DFT results

Calculations on AgAlS2 (R3m) with SCAN (remark: doubtful: it includes the strain energy of another functional's geometry) yield an energy relative to the R-3m structure of 41.24 meV/atom.